{"formula": "α-CsPbI3", "sg": "Pm-3m", "xc": "HSE06@PBE", "calculated band gap [eV]": 1.72}
{"formula": "wurtzite CdS", "sg": "P63mc", "experiment": "band gap 2.4 eV (295 K)", "xc": "HSE06 hybrid DFT", "calculated band gap [eV]": 1.96}